First-principles data

HSE06 on r2SCAN geometries predicts that a Zn atom (bonded to 5 O at 1.91 to 2.41 Å) in amorphous InGaZnO4 generated with a cooling rate of 3 K/ps (defect-free, quenched sample 8) (remark: such values missed their lab check; a learned potential made the glass) has a quadrupole coupling C_Q of ⁶⁷Zn of 26.0 MHz.